Simulation summary

sublimation 1/2 Sn2(NEt2)2(Me)4Cl2(s) → SnC6ClH16N(g), C2/c molecular crystal with 4 formula units in the primitive unit cell by r2SCAN-D4//rev-vdW-DF2 (remark: the same calculation in rev-vdW-DF2 missed its lab check on differences between like compounds) => vibrationless sublimation energy Δ_subE at 0 K 101.9 kJ mol⁻¹, enthalpy of sublimation at 298 K, estimated as the static sublimation energy minus 2RT 96.9 kJ mol⁻¹
solid Zr(C13H19)(C7H7) (C13H19 has SMILES C=C(C)[CH-]C1=CCC2CC1C2(C)C, C7H7 has SMILES C1=CC=C[CH-]C=C1), crystal type: molecular, space group: P212121, formula units per primitive cell: 4 by r2SCAN+rVV10//rev-vdW-DF2 (remark: the same calculation in rev-vdW-DF2 missed its lab check on differences between like compounds) => vibrationless sublimation energy Δ_subE at 0 K 133.3 kJ mol⁻¹, enthalpy of sublimation at 298 K, estimated as the static sublimation energy minus 2RT 128.4 kJ mol⁻¹
solid Cu(C7H11N2)2 (C7H11N2 has SMILES CC([NH-])=CC1=NCCC1), P-1 molecular crystal with 2 formula units in the primitive unit cell by r2SCAN-D4//rev-vdW-DF2 (remark: the same calculation in rev-vdW-DF2 missed its lab check on differences between like compounds) => vibrationless sublimation energy Δ_subE at 0 K 137.9 kJ mol⁻¹, solid-to-gas enthalpy change at 298 K 131.6 kJ mol⁻¹, D4 dispersion correction to the static sublimation energy 85.1 kJ mol⁻¹
solid Ga(MeCN)Cl3, molecular crystal, space group P21/c by rev-vdW-DF2 (remark: this method missed its lab check on differences between like compounds; this functional's sublimation energies depend on the pseudopotentials) => vibrationless sublimation energy Δ_subE at 0 K 112.0 kJ mol⁻¹, solid-to-gas enthalpy change at 298 K 107.3 kJ mol⁻¹, intermolecular cohesive energy (molecules fixed in their crystal conformation) 120.2 kJ mol⁻¹, negative of the intramolecular strain energy in the crystal -8.2 kJ mol⁻¹
SnBr4 in the solid state, P21/c molecular crystal with 4 formula units in the primitive unit cell by rev-vdW-DF2 (remark: this method missed its lab check on differences between like compounds; this functional's sublimation energies depend on the pseudopotentials) => vibrationless sublimation energy Δ_subE at 0 K 67.2 kJ mol⁻¹, solid-to-gas enthalpy change at 298 K 62.2 kJ mol⁻¹, intermolecular cohesive energy (molecules fixed in their crystal conformation) 67.4 kJ mol⁻¹, negative of the intramolecular strain energy in the crystal -0.2 kJ mol⁻¹
solid Ni(C12H28NP2SeTe)2 (C12H28NP2SeTe has SMILES CC(C)P(=[Se])(N=P([Te-])(C(C)C)C(C)C)C(C)C), P-1 molecular crystal with 1 formula unit in the primitive unit cell by rev-vdW-DF2 (remark: this method missed its lab check on differences between like compounds; this functional's sublimation energies depend on the pseudopotentials) => vibrationless sublimation energy Δ_subE at 0 K 222.6 kJ mol⁻¹, solid-to-gas enthalpy change at 298 K 220.8 kJ mol⁻¹, intermolecular cohesive energy (molecules fixed in their crystal conformation) 233.4 kJ mol⁻¹, negative of the intramolecular strain energy in the crystal -10.8 kJ mol⁻¹
solid Ga(py)Cl2H, P-1 molecular crystal with 4 formula units in the primitive unit cell by rev-vdW-DF2 (remark: this method missed its lab check on differences between like compounds; this functional's sublimation energies depend on the pseudopotentials) => vibrationless sublimation energy Δ_subE at 0 K 107.9 kJ mol⁻¹, enthalpy of sublimation at 298 K, estimated as the static sublimation energy minus 2RT 102.9 kJ mol⁻¹, intermolecular cohesive energy (molecules fixed in their crystal conformation) 115.6 kJ mol⁻¹, negative of the intramolecular strain energy in the crystal -7.7 kJ mol⁻¹
sublimation Ga2(NHtBu)2Cl4(s) → Ga2(NHtBu)2Cl4(g), P21/c molecular crystal with 2 formula units in the primitive unit cell by rev-vdW-DF2 (remark: this method missed its lab check on differences between like compounds; this functional's sublimation energies depend on the pseudopotentials) => vibrationless sublimation energy Δ_subE at 0 K 122.7 kJ mol⁻¹, solid-to-gas enthalpy change at 298 K 118.9 kJ mol⁻¹, intermolecular cohesive energy (molecules fixed in their crystal conformation) 127.2 kJ mol⁻¹, negative of the intramolecular strain energy in the crystal -4.5 kJ mol⁻¹
solid Rh(C6H10O)(C5H5) (C6H10O has SMILES C=CCOCC=C), hypothetical molecular crystal, P21/c, primitive cell containing 4 f.u., structure prototype: the Co analog by rev-vdW-DF2 (remark: this method missed its lab check on differences between like compounds; this functional's sublimation energies depend on the pseudopotentials) => vibrationless sublimation energy Δ_subE at 0 K 102.3 kJ mol⁻¹, enthalpy of sublimation at 298 K, estimated as the static sublimation energy minus 2RT 97.3 kJ mol⁻¹, intermolecular cohesive energy (molecules fixed in their crystal conformation) 103.3 kJ mol⁻¹, negative of the intramolecular strain energy in the crystal -1.1 kJ mol⁻¹
solid Hf(C15H27NSi)(C5H5)(Me) (C15H27NSi has SMILES Cc1c(C)c(C)[c-]([Si](C)(C)[N-]C(C)(C)C)c1C), molecular crystal, space group Pna21, 4 formula units per primitive cell, hypothetical packing copied from the Zr analogue, an ordered model of a disordered crystal by r2SCAN+rVV10//rev-vdW-DF2 (remark: the same calculation in rev-vdW-DF2 missed its lab check on differences between like compounds) => vibrationless sublimation energy Δ_subE at 0 K 128.3 kJ mol⁻¹, enthalpy of sublimation at 298 K, estimated as the static sublimation energy minus 2RT 123.3 kJ mol⁻¹
solid Os(C7H10)(C6H6) (C7H10 has SMILES CC1=CCCC=C1), molecular crystal, space group P212121, 4 formula units per primitive cell, hypothetical packing copied from the Ru analogue by rev-vdW-DF2 (remark: this method missed its lab check on differences between like compounds; this functional's sublimation energies depend on the pseudopotentials) => vibrationless sublimation energy Δ_subE at 0 K 102.1 kJ mol⁻¹, enthalpy of sublimation at 298 K, estimated as the static sublimation energy minus 2RT 97.2 kJ mol⁻¹, intermolecular cohesive energy (molecules fixed in their crystal conformation) 105.4 kJ mol⁻¹, negative of the intramolecular strain energy in the crystal -3.3 kJ mol⁻¹
solid Zr(C6H8B)(C7H7) (C6H8B has SMILES CB1C=C[CH-]C=C1, C7H7 has SMILES C1=CC=C[CH-]C=C1), molecular crystal, space group Pbca, 8 formula units per primitive cell by PBE0-D4//rev-vdW-DF2 (remark: the same calculation in rev-vdW-DF2 missed its lab check on differences between like compounds) => vibrationless sublimation energy Δ_subE at 0 K 97.1 kJ mol⁻¹, enthalpy of sublimation at 298 K, estimated as the static sublimation energy minus 2RT 92.1 kJ mol⁻¹, D4 dispersion correction to the static sublimation energy 100.8 kJ mol⁻¹
solid Cu(C10H11O2)2 (C10H11O2 has SMILES CC(C)c1cccc([O-])c(=O)c1), P21/c molecular crystal with 2 formula units in the primitive unit cell by r2SCAN-D4//rev-vdW-DF2 (remark: the same calculation in rev-vdW-DF2 missed its lab check on differences between like compounds) => vibrationless sublimation energy Δ_subE at 0 K 169.8 kJ mol⁻¹, enthalpy of sublimation at 298 K, estimated as the static sublimation energy minus 2RT 164.8 kJ mol⁻¹, D4 dispersion correction to the static sublimation energy 103.8 kJ mol⁻¹
solid Ta(NMe2)4Cl, P21/c molecular crystal with 4 formula units in the primitive unit cell by r2SCAN-D4//rev-vdW-DF2 (remark: the same calculation in rev-vdW-DF2 missed its lab check on differences between like compounds) => vibrationless sublimation energy Δ_subE at 0 K 91.6 kJ mol⁻¹, enthalpy of sublimation at 298 K, estimated as the static sublimation energy minus 2RT 86.6 kJ mol⁻¹, D4 dispersion correction to the static sublimation energy 55.1 kJ mol⁻¹
solid In(C5H7O3)3 (C5H7O3 has SMILES COC(=O)C=C(C)[O-]), hypothetical molecular crystal, P-1, primitive cell containing 2 f.u., structure prototype: the Al analog by PBE0-D4//rev-vdW-DF2 (remark: the same calculation in rev-vdW-DF2 missed its lab check on differences between like compounds) => vibrationless sublimation energy Δ_subE at 0 K 129.2 kJ mol⁻¹, enthalpy of sublimation at 298 K, estimated as the static sublimation energy minus 2RT 124.2 kJ mol⁻¹, D4 dispersion correction to the static sublimation energy 135.0 kJ mol⁻¹
solid Sn(C8H14NS2)2(Me)2 (C8H14NS2 has SMILES CN(C(=S)[S-])C1CCCCC1), Pnma molecular crystal, 4 f.u. per primitive cell by rev-vdW-DF2 (remark: this method missed its lab check on differences between like compounds; this functional's sublimation energies depend on the pseudopotentials) => vibrationless sublimation energy Δ_subE at 0 K 190.9 kJ mol⁻¹, enthalpy of sublimation at 298 K, estimated as the static sublimation energy minus 2RT 186.0 kJ mol⁻¹, intermolecular cohesive energy (molecules fixed in their crystal conformation) 198.6 kJ mol⁻¹, negative of the intramolecular strain energy in the crystal -7.6 kJ mol⁻¹
the sublimation 1/2 Al2(C4H10NO)2(Me)4(s) → AlC6H16NO(g) (C4H10NO has SMILES CNCCC[O-]), molecular crystal, space group P21/c, 2 formula units per primitive cell by r2SCAN-D4//rev-vdW-DF2 (remark: the same calculation in rev-vdW-DF2 missed its lab check on differences between like compounds) => vibrationless sublimation energy Δ_subE at 0 K 123.6 kJ mol⁻¹, solid-to-gas enthalpy change at 298 K 117.1 kJ mol⁻¹
solid Sn(C7H5O2)2 (C7H5O2 has SMILES O=c1cccccc1[O-]), P-1 molecular crystal with 2 formula units in the primitive unit cell by r2SCAN+rVV10//rev-vdW-DF2 (remark: the same calculation in rev-vdW-DF2 missed its lab check on differences between like compounds) => vibrationless sublimation energy Δ_subE at 0 K 147.5 kJ mol⁻¹, enthalpy of sublimation at 298 K, estimated as the static sublimation energy minus 2RT 142.6 kJ mol⁻¹
solid Ti(C16H22N2Si)(NMe2)2 (C16H22N2Si has SMILES Cc1c(C)c(C)[c-]([Si](C)(C)[N-]c2ccccn2)c1C), P21/c molecular crystal with 4 formula units in the primitive unit cell by r2SCAN+rVV10//rev-vdW-DF2 (remark: the same calculation in rev-vdW-DF2 missed its lab check on differences between like compounds) => vibrationless sublimation energy Δ_subE at 0 K 147.3 kJ mol⁻¹, enthalpy of sublimation at 298 K, estimated as the static sublimation energy minus 2RT 142.4 kJ mol⁻¹
solid Mo(C8H12Ge)(CO)3 (C8H12Ge has SMILES [CH2-][Ge]([CH3])([CH3])[c]1cc[cH-]c1), P-1 molecular crystal with 4 formula units in the primitive unit cell by PBE0-D4//rev-vdW-DF2 (remark: the same calculation in rev-vdW-DF2 missed its lab check on differences between like compounds) => vibrationless sublimation energy Δ_subE at 0 K 93.6 kJ mol⁻¹, enthalpy of sublimation at 298 K, estimated as the static sublimation energy minus 2RT 88.6 kJ mol⁻¹, D4 dispersion correction to the static sublimation energy 102.3 kJ mol⁻¹
sublimation Al2(C5H10N)2H4(s) → Al2(C5H10N)2H4(g) (C5H10N has SMILES C1CC[N-]CC1), P21/c molecular crystal with 2 formula units in the primitive unit cell by PBE0-D4//rev-vdW-DF2 (remark: the same calculation in rev-vdW-DF2 missed its lab check on differences between like compounds) => vibrationless sublimation energy Δ_subE at 0 K 96.4 kJ mol⁻¹, solid-to-gas enthalpy change at 298 K 91.8 kJ mol⁻¹, D4 dispersion correction to the static sublimation energy 96.1 kJ mol⁻¹
solid Al(C14H22N5)(Me)2 (C14H22N5 has SMILES Cc1cc(C)n(CC[N-]CCn2nc(C)cc2C)n1), P21/c molecular crystal with 4 formula units in the primitive unit cell by r2SCAN-D4//rev-vdW-DF2 (remark: the same calculation in rev-vdW-DF2 missed its lab check on differences between like compounds) => vibrationless sublimation energy Δ_subE at 0 K 134.9 kJ mol⁻¹, enthalpy of sublimation at 298 K, estimated as the static sublimation energy minus 2RT 130.0 kJ mol⁻¹, D4 dispersion correction to the static sublimation energy 76.0 kJ mol⁻¹
solid Ti(C10H11)Cl3 (C10H11 has SMILES c1cc2c([cH-]1)C1CCC2C1), molecular crystal, space group Pca21, 4 formula units per primitive cell by PBE0-D4//rev-vdW-DF2 (remark: the same calculation in rev-vdW-DF2 missed its lab check on differences between like compounds) => vibrationless sublimation energy Δ_subE at 0 K 98.6 kJ mol⁻¹, enthalpy of sublimation at 298 K, estimated as the static sublimation energy minus 2RT 93.6 kJ mol⁻¹, D4 dispersion correction to the static sublimation energy 96.2 kJ mol⁻¹
solid Ti(hmds)(C5H5)Cl2, P-1 molecular crystal with 2 formula units in the primitive unit cell by PBE0-D4//rev-vdW-DF2 (remark: the same calculation in rev-vdW-DF2 missed its lab check on differences between like compounds) => vibrationless sublimation energy Δ_subE at 0 K 107.0 kJ mol⁻¹, enthalpy of sublimation at 298 K, estimated as the static sublimation energy minus 2RT 102.0 kJ mol⁻¹, D4 dispersion correction to the static sublimation energy 115.0 kJ mol⁻¹